Simulation summary

Q: What does r²SCAN give for BiAsSe (110) [Pnma] (7.0 Å film)?
A: The electron affinity is 4.31 eV.